Computed values

Q: What does GGA-PBEsol give for K2LuAgI6 (Fm-3m, cubic)?
A: The effective mass of electrons is 0.22 m_e.

Task: estimate the MACE-MPA-0 (machine-learned potential) result for CrMnAs2 (Pmc21, orthorhombic).
Answer: Voigt–Reuss–Hill shear modulus 69.29 GPa, aggregate Young's modulus Y (VRH) 150.2 GPa, Hill-averaged Poisson ratio 0.084, longitudinal wave speed c_L in a polycrystal 4.635 km/s, aggregate shear-wave velocity V_S 3.124 km/s and elastic Debye temperature θ_D 411.6 K

Q: What does DFT-LDA give for Li2TaSbO6 (R3, rhombohedral)?
A: The K_0 is 150 GPa.

Q: What does GGA-PBE give for SiGe (Ama2) (+1% uniaxial strain along [010])?
A: The mean atomic volume is 23 A^3/atom.

Q: What does DFT-LDA give for an ultrathin sheet of AgBiCl4?
A: The effective mass of electrons is 0.52 m_e.

Task: estimate the GGA-PBEsol result for β-CuPd (remark: doubtful).
Answer: density of states N(E) averaged over approximately E_F ± 0.2 eV 0.707 states/eV per atom

Q: What does GGA-PBE give for InLiSe (C2/m) (remark: doubtful: it includes the strain energy of another functional's geometry)?
A: The formation energy is -0.5 eV per atom.

Task: estimate the CHGNet 0.3.0 (machine-learned potential) result for bcc molybdenum.
Answer: K_0 292 GPa
Experimentally, Mo (Im-3m) has a bulk modulus of 261 GPa (293 K).